DFT results

InScN2 (P3m1, No. 156), +2% strain applied along the [1-100] axis by GGA-PBEsol (remark: doubtful) → hole mass (harmonic mean over directions) 0.610 m_e
Pr3Co7B2 (P63/mmc, No. 194) by GGA-PBE → lattice constant a 5.171 Å, lattice constant c 14.38 Å